PET-OMat-S (machine-learned potential) gives ordered Cd0.8Hg0.2Te in No. 119 a volume of 37 Å³ per atom.
optPBE-vdW gives HfFe5 intermetallic in No. 216 a volume of 13 Å³ per atom.
DFT-PBEsol predicts that the lithium silver bismuth sulfide Li2AgBiS4 in No. 121 has a lowest optical phonon at the zone centre (negative if imaginary) of 48.86 cm⁻¹.
DFT-HSE06 gives BaGa4Si3 in P4/mmm a formation energy of -0.1 eV per atom.
HSE06+D3 gives GaTeCl in No. 11 a calculated smallest direct gap of 2.175 eV.
DFT-HSE06 predicts that ZrGeO4 in No. 65 (-0.75% [100] uniaxial strain) has a calculated smallest direct gap of 3.113 eV.
GAM gives Ba2AuBi in Fm-3m (remark: without LO-TO splitting) a highest zone-center phonon frequency of 80 cm⁻¹.
DFT-HSE06 gives the cobalt hafnium zirconium silicide Co4HfZrSi4 in No. 65 a calculated band gap of 0.0 eV.
DFT-r2SCAN predicts that Cs2ZrBr3Cl3 in No. 1 has a mean distance from Br to its nearest neighbour of 2.647 Å.
DD-r²SCANH gives H3SBr in R3m (-3% uniaxial strain along [1-100]) a calculated smallest direct gap of 6.975 eV.
rev-vdW-DF2 predicts that ordered Zr0.5Ti0.5Te2 in No. 10 (shear strain of +5.4% between the [010] and [100] directions) has a density of states within about 0.2 eV of the Fermi level of 0.376 states/eV per atom, an energy relative to the unstrained cell of 5.204 meV/atom and a shear stress of 1.071 GPa.
PET-MAD-S 1.6+D3(BJ) (machine-learned potential) predicts that HHgCl3 in P-1 has a shear modulus (Hill average) of 4.38 GPa, a Young's modulus (Hill average) of 11.50 GPa and a Poisson's ratio (Hill average) of 0.312.
MS-PBEl gives TaMo3 intermetallic in No. 10 (remark: doubtful: it includes the strain energy of another functional's geometry) a formation energy of -0.1 eV per atom.
WC gives RbAuSe in Cmcm (remark: doubtful: it includes the strain energy of another functional's geometry) a formation energy of -0.7 eV per atom.
DFT-r2SCAN predicts that Zr3Sc3Ru2Pd4 intermetallic in No. 139 (-0.8% (110) biaxial strain) has a density of states within about 0.4 eV of the Fermi level of 0.633 states/eV per atom, an energy relative to the unstrained cell of 1.799 meV/atom and a mean in-plane stress, positive in tension of -2.098 GPa.
PET-OMAD-S (machine-learned potential) gives Li2ZnCdIn2Se6 in P1 a transverse speed of sound in a polycrystal of 1.762 km/s and an elastic Debye temperature of 199.7 K.